Computed values

crystal	space group	case	functional	remark	surface energy [J/m²]
cubic Laves phase lanthanum dialuminide	Fd$\bar{3}$m	(1 1 1) facet	r2SCAN	-	1.1
CdAl2SiAs4	I-4	(100) surface	r2SCAN+rVV10	-	0.9
Ca$_7$CuMg$_{16}$F$_{48}$	C2/m	(1 0 0) facet	r2SCAN	-	0.9
Mn2O3	Pbcn	(100) surface	r2SCAN	-	0.8
SrLuCuS3	Cmcm	(011) surface	r2SCAN	-	0.6
B19 WIr	-	(0 0 1) facet	r2SCAN	-	2.7
BeZnGe$_2$As$_4$	I$\bar{4}$	(1 1 0) facet	r2SCAN	-	0.8
Ti$_{13}$Ni$_6$Pt$_{12}$N$_6$	Pm$\bar{3}$m	(1 0 0) facet	r2SCAN	-	1.9
orthorhombic tantalum(V) nitride	-	(1 0 0) facet	r2SCAN	-	1.4
pyrochlore Y2Hf2O7	Fd-3m	(110) surface	r2SCAN+rVV10	-	1.6
Mo$_2$Be$_3$Si	P4$_3$32	(2 1 1) facet	r2SCAN	-	2.7
Sr$_3$Cl$_2$F$_4$	Amm2	(0 1 1) facet	r2SCAN+rVV10	-	0.6
Co$_2$ZrGe	Fm$\bar{3}$m	(1 1 1) facet	r2SCAN	-	2.3
RbKPbSnBr$_2$Cl$_4$	P2$_1$/m	(0 0 1) facet	r2SCAN+rVV10	-	0.2
Li$_5$TiP$_3$	Imm2	(1 0 1) facet	r2SCAN	may be polar	0.7
Li$_2$ZnSe$_2$	Pmm2	(0 1 0) facet	r2SCAN+rVV10	-	0.5
Ba$_4$Ag$_2$As$_2$SeS	P$\bar{3}$m1	(10$\bar{1}$0) facet	r2SCAN+rVV10	-	0.7
La$_5$NSe$_4$	I4/m	(3 1 0) facet	r2SCAN	-	0.5
BaAc$_2$GeSe$_2$	P$\bar{3}$m1	(10$\bar{1}$3) facet	r2SCAN+rVV10	-	0.8
BaSb$_3$	C2/m	(1 0 0) facet	r2SCAN+rVV10	-	0.6
Ta$_7$O$_{13}$N$_3$	R3m	(10$\bar{1}$1) facet	r2SCAN	perhaps lowered by a distortion	0.6
BaSr$_3$Ti$_4$O$_{12}$	Im$\bar{3}$m	(1 1 2) facet	r2SCAN+rVV10	-	1.4
BaSc$_2$Te$_4$	Pnma	(1 0 0) facet	r2SCAN	-	0.4
Fe$_2$Co$_3$Ga	P$\bar{3}$m1	(10$\bar{1}$3) facet	r2SCAN	-	2.5
SrAgAlGe$_2$	I$\bar{4}$m2	(1 0 3) facet	r2SCAN	-	0.5
monoclinic AlBe10Cl3F20(21-1)	C2, #5	-	r2SCAN	-	0.3
double perovskite Ca$_2$FeTaO$_6$	-	(1 1 $\bar{2}$) facet	r2SCAN+U	-	1.4
LiCuO$_2$	R$\bar{3}$m	(10$\bar{1}$4) facet	r2SCAN+U+rVV10	-	1.1
Co$_5$Pt$_4$	I4/mmm	(4 1 1) facet	r2SCAN	-	2.0
RbScTe2	P63/mmc	(10-11) surface	r2SCAN+rVV10	-	0.5
YFe$_3$Si$_2$	P6/mmm	(10$\bar{1}$1) facet	r2SCAN	-	2.1
Ba$_{23}$HgSb$_8$(BO$_3$)$_8$	Cm	(1 1 2) facet	r2SCAN	-	0.6